## Hf3Pd4Ge2Si2 (C2/m, no. 12), Ta atom occupying a Hf lattice site (13-fold site), substituted fraction x = 1/9
HSE results
average DOS within approximately ±0.4 eV of the Fermi level: 0.259 states/eV per atom

## L12 PtCu3, Zr atom occupying a Pt lattice site, substituted fraction x = 1/8
r²SCAN results
average DOS within approximately ±0.4 eV of the Fermi level: 0.400 states/eV per atom

## Y2NiPd7P4 (P-1, no. 2), two dopants in close proximity
GGA-PBEsol results
average DOS within approximately ±0.4 eV of the Fermi level: 0.439 states/eV per atom
pair interaction energy E_int (negative values indicate attraction): -0.038 eV

## Ta3Mn (P4/mmm, no. 123), Hf atom occupying a Ta lattice site (13-fold site), substituted fraction x = 1/24
MS-PBEl results
average DOS within approximately ±0.4 eV of the Fermi level: 0.715 states/eV per atom

## Ir2Rh3Co5 (P3m1, no. 156)
GGA-PBEsol results
remark: doubtful
average DOS within approximately ±0.4 eV of the Fermi level: 1.198 states/eV per atom

## Ta2IrRu5Si4 (I4/mmm, no. 139)
r²SCAN results
average DOS within approximately ±0.4 eV of the Fermi level: 0.479 states/eV per atom
Hill-averaged shear modulus GH: 107.5 GPa
Young's modulus E in the Hill approximation: 285.6 GPa
formation energy referenced to the P4/mmm phases of TaRu3Si2 and TaIr3Si2: -7.210 meV/atom
νH: 0.329
longitudinal sound speed in the polycrystalline material: 5.929 km/s

## Y2TaNbSi2 (P-4m2, no. 115), neutral H in an interstitial position, periodic cell with 24 atoms
HSE12 results
average DOS within approximately ±0.4 eV of the Fermi level: 0.510 states/eV per atom

## Cu6InSi (Pmm2, no. 25), neutral vacancy on the Cu sublattice (site 1 of 4), periodic cell with 32 atoms
r²SCAN results
average DOS within approximately ±0.4 eV of the Fermi level: 0.297 states/eV per atom

## WSi2C3 (P3m1)
HSE results
average DOS within approximately ±0.4 eV of the Fermi level: 0.209 states/eV per atom

## infinite-layer SrCuO2 (P4/mmm), Sb substituting for Cu, 25% Sb
mBEEF results
remark: doubtful: the average over energy may be far from the value at the Fermi level itself, and can even change the other way
average DOS within approximately ±0.4 eV of the Fermi level: 0.166 states/eV per atom

## Ta3W3Mo (Cm, no. 8), neutral vacancy on the Mo sublattice, periodic cell with 28 atoms
GGA-PBEsol results
average DOS within approximately ±0.4 eV of the Fermi level: 0.736 states/eV per atom

## Zr4NiCu (P4/mcc, no. 124)
HSEsol results
average DOS within approximately ±0.4 eV of the Fermi level: 0.862 states/eV per atom